Calculated properties

amorphous SiO$_2$ surface carrying 4.1 × 10¹⁴ OH/cm², band of the antisymmetric Si-O stretch of O bonded to two Si (one mode per cell) at the reacting site before the step O-SiHCl2* + H2O → O-SiHCl(OH)* + HCl (earlier: SiHCl3 binds at O-H and loses Cl as HCl), 1.5 nm² per periodic cell
functional: rev-vdW-DF2
remark: not checked against measurements; one small patch, and a learned potential made the glass
per-cell infrared absorption intensity for light polarized normal to the surface: 210 km/mol

a single Ru adatom at an A step (with a square microfacet), with Ag in every third site of its edge, of Ru(0001)
functional: r²SCAN+rVV10
remark: this method missed its lab check on barriers; the adatom is metastable, as it's lower once it enters or rearranges the surface; the program warned about an electronic state; the slab's magnetism may be an artefact; the added element's arrangement is assumed
upper-terrace diffusion barrier (hopping): 0.741 eV
activation energy for hopping down over the step edge, starting at the upper edge: 0.828 eV
excess energy of the hop-down transition state over the terrace-hop transition state: 0.532 eV
interlayer diffusion barrier by the exchange (push-out) mechanism, from the upper step edge: 0.394 eV
Ehrlich–Schwöbel barrier via atomic exchange (saddle-point energy at the step minus that on the terrace): 0.098 eV

amorphous SiO$_2$ on an amorphous InGaZnO$_4$ substrate, O atom (bonded to 1 Si at 1.58 Å and 1 In at 1.98 Å with an angle of 153°; 2.7 Å from the defect's centre; 1.2 Å into the amorphous SiO2 from the interface) at an O vacancy (charge 0; 1.3 Å into the amorphous InGaZnO4 from the interface) in a stack
functional: r²SCAN ΔSCF on HSE06 geometries
remark: atoms' shifts narrowly missed their lab check; one small model of the interface; includes a wider rearrangement of the stack; includes this model's interface dipole
O 1s chemical shift from the average binding energy in the bulk-like region of the amorphous InGaZnO$_4$ in the absence of the defect: 0.07 eV

Ge [Fd-3m], in biaxial tension in (110), equal strains in the plane, free along its normal
functional: r2SCAN
remark: not checked against measurements
first-peak true stress of the perfect crystal in biaxial tension: 12.3 GPa
biaxial engineering strain at peak stress: 16 %
σ$_{ideal}$/M$_{biaxial}$: 0.073

famatinite-type Cu$_3$AsSe$_4$, cell and coordinates from the r²SCAN meta-GGA
functional: r2SCAN
ρλ along the a axis at constant λ: 46.1 ×10⁻¹⁶ Ω m²
ρλ along the c axis at constant λ: 56.5 ×10⁻¹⁶ Ω m²
ρ$_{0λ}$ from the directionally averaged conductivity in the constant-mean-free-path approximation: 49.1 ×10⁻¹⁶ Ω m²

initially bare Cu(110), after adsorbing 8.4 Br per nm², reaction Br(g) → Br(surface), 0.72 nm² cell
functional: r²SCAN+rVV10
remark: this method missed its lab check
mean energy of reaction for building up this coverage from zero: -3.28 eV

free pair of neutral iron and niobium atoms, lowest-energy state found, with respect to the isolated atoms
functional: scalar-relativistic CCSD(T)
remark: not checked against measurements
interatomic potential at 1.8 Å: -1.790 eV

amorphous In-Ga-Zn oxide (In:Ga:Zn = 1:1:2), Zn atom (neighbours O at 1.86, 1.90 and 1.96 Å; nearest metal Zn at 2.72 Å; 2.11 Å from the defect) at an O vacancy (charge +2; the missing O was bonded to 2 In and 2 Zn; nearest metals Zn at 2.1 Å, In at 2.1 Å, In at 2.5 Å, Zn at 2.7 Å and Zn at 3.3 Å)
functional: HSE06 ΔSCF on r²SCAN geometries
remark: not checked against measurements; a learned potential made the glass; without the cell's charged background, about 0.2 eV higher per unit of positive charge
Zn 2p binding energy relative to the average for zinc in the defect-free film: 1.03 eV